SCAN gives PdTa2 (I4/mcm) a mean density of states in a window of roughly ±0.4 eV centred on EF of 0.788 states/eV per atom.
PBEsol predicts that CrTi2HfC2N2 (Cm) (2 + 2 superlattice) has a mean atomic volume of 9.9 Å³ per atom.
r2SCAN predicts that FePrGe2 (Cmcm) (remark: doubtful) has a mean atomic volume of 19.6 Å³ per atom.
MACE-MPA-0 (machine-learned potential) gives Sc3LaAs2P2 (Cmmm) ((1,1) superlattice) a ΔEf of -1.41 eV per atom.
HSE06 gives Sc2AsS (R-3m) a mean atomic volume of 19.0 Å³ per atom.
PBEsol gives NiPt2CoFe2 (P4mm) a ΔEf of -0.08 eV per atom.
PBEsol predicts that Li2SrO2 (I41/amd) has a calculated energy band gap of 3.16 eV.
EAM (force field) gives Al4Pt3Ni3Co2 (Pc) ((2,2) superlattice) (remark: doubtful: it relaxed to a cell whose proportions differ from the given one's by over 8%) an incompressibility of 152 GPa.
HSE06 predicts that Co3Pt (P4/mmm) has a magnetic moment of 1.64 μB per atom.
PET-OMat-S (machine-learned potential) gives Co4ZrTiSi4 (Pmmn) (2 + 2 superlattice) a mean atomic volume of 13.2 Å³ per atom.
r2SCAN gives GaAl4Mn2Ge (P-3m1) ((2,2) superlattice) (remark: doubtful) a mean atomic volume of 14.7 Å³ per atom.
PBEsol gives SnGeO4 (Cmmm) a CBM effective mass of 0.18 m₀.
PBEsol gives KRbFe4Se4 (P4/mmm) ((1,1) superlattice) a mass density of 5.428 g/cm^3, a ⟨dNN⟩ of 2.627 Å, a lattice constant a of 3.697 Å, a c-axis length of 14.86 Å, a mean nearest-neighbour (NN) distance of potassium for a coordination number of 20 of 3.701 Å and a mean nearest-neighbour (NN) distance of rubidium for a coordination number of 20 of 3.788 Å.
HSE06 predicts that Ni4Ti (R-3m) (remark: doubtful: the cell isn't fully relaxed) has a magnetic moment of 0.64 μB per atom.
PBEsol+SOC gives TiNbCo4 (Pmma) (2 + 2 superlattice) a calculated energy band gap of 0.00 eV.
PET-MAD-S 1.6 (machine-learned potential) gives SnGaHf4 (P4/mcc) ((1,1) superlattice) an incompressibility of 106 GPa.